{"formula": "adsorbed Al(CH3) on the (110) surface of molybdenum", "case": "supercell area of 1.12 nm²", "xc": "rev-vdW-DF2", "work function Φ at 0.9 nm⁻² [eV]": 4.76, "Bader net charge per adsorbed species (mean) at 0.9/nm² [e]": 0.49, "work function Φ at 3.6 nm⁻² [eV]": 4.73, "Bader net charge per adsorbed species (mean) at 3.6/nm² [e]": 0.48, "work function Φ at 7.1 nm⁻² [eV]": 4.71, "Bader net charge per adsorbed species (mean) at 7.1/nm² [e]": 0.45}
{"formula": "Ag", "sg": "Fm-3m, #225", "case": "freestanding 3.08-nm-thick (111)-oriented thin film, 13-atomic-layer-thick film", "xc": "RPBE on rescaled r²SCAN geometries", "remark": "this method missed its lab check on elements' work functions", "Φ [eV]": 4.17}
{"formula": "TiAl3", "sg": "I4/mmm, #139", "case": "freestanding 0.69-nm-thick (112)-oriented thin film, D022 structure, 3 atomic layers", "xc": "PBEsol on rescaled r²SCAN geometries", "remark": "this method missed its lab check on elements' work functions", "Φ [eV]": 4.21}
{"formula": "an adlayer of CH3CH(CH3)O on N/Ti-terminated TiN(100)", "case": "1.07 nm² cell", "xc": "rev-vdW-DF2", "work function Φ at 0.9 nm⁻² [eV]": 3.30, "Bader net charge per adsorbed species (mean) at 0.9/nm² [e]": -0.59, "work function Φ at 3.7 nm⁻² [eV]": 3.07, "Bader net charge per adsorbed species (mean) at 3.7/nm² [e]": -0.56, "work function Φ at 4.7 nm⁻² [eV]": 3.19, "Bader net charge per adsorbed species (mean) at 4.7/nm² [e]": -0.55}
{"formula": "adsorbed CH on the (110) surface of tungsten", "case": "supercell area of 1.14 nm²", "xc": "rev-vdW-DF2", "work function Φ at 14.1 nm⁻² [eV]": 4.33, "Bader net charge per adsorbed species (mean) at 14.1/nm² [e]": -0.85}
{"formula": "pristine Cu(111)", "case": "inhibitor layer of imidazole (bound by imidazole → C3H3N2* + ½ H2), inhibitor coverage 0.7 nm⁻² (molecules), 1.48 nm² cell", "xc": "r²SCAN+rVV10", "work function (WF) [eV]": 4.08}
{"formula": "Al(111) slab, initially bare, with O surface coverage of 21.8 atoms per square nanometre", "case": "0.83 nm² supercell", "xc": "rev-vdW-DF2//r²SCAN+rVV10", "remark": "a rebuilt layer, which a real surface needn't reach; r2SCAN+rVV10 missed its lab check on level shifts", "surface work function [eV]": 4.70, "ΔWF vs. unmodified surface [eV]": 0.46}
{"formula": "P-adsorbed δ-Ni2Si(100) (Ni termination, axis order b < a < c)", "case": "supercell area of 1.05 nm²", "xc": "rev-vdW-DF2", "remark": "the surface itself rearranges", "work function Φ at 11.5 nm⁻² [eV]": 5.13, "Bader net charge per adsorbed species (mean) at 11.5/nm² [e]": -0.15}
{"formula": "NiSi2", "sg": "Fm-3m, #225", "case": "freestanding 0.62-nm-thick (111)-oriented thin film, 6-atomic-layer slab, Si-terminated on both sides, unrelaxed spacing of 0.78 Å to the subsurface Ni layer", "xc": "PBEsol on rescaled r²SCAN geometries", "remark": "this method missed its lab check on elements' work functions", "Φ [eV]": 4.56}
{"formula": "CoSi", "sg": "P213", "case": "free-standing 0.42 nm diameter [111] nanowire, 10 atoms per repeat, as Co5Si5", "xc": "r2SCAN", "remark": "this method missed its lab check on elements' work functions; partly reconstructed from the ideal cut; magnetic here, unlike the bulk, perhaps spuriously", "Φ [eV]": 4.67}
{"formula": "MoSi2", "sg": "I4/mmm, #139", "case": "free-standing wire, 0.56 nm across and running along [100],, Mo2Si4 per period, 6 atoms in total", "xc": "r2SCAN", "remark": "this method missed its lab check on elements' work functions; partly reconstructed from the ideal cut; counted from a Fermi level inside its gap", "Φ [eV]": 4.28}
{"formula": "an adlayer of atomic Al on Al-terminated θ-CuAl2(001)", "case": "1.46 nm² cell", "xc": "rev-vdW-DF2", "remark": "lies above a mixture of thinner and denser layers in rev-vdW-DF2", "work function Φ at 2.7 nm⁻² [eV]": 4.35, "Bader net charge per adsorbed species (mean) at 2.7/nm² [e]": 0.13, "work function Φ at 5.5 nm⁻² [eV]": 4.29, "work function Φ at 8.2 nm⁻² [eV]": 4.28, "Bader net charge per adsorbed species (mean) at 8.2/nm² [e]": 0.08}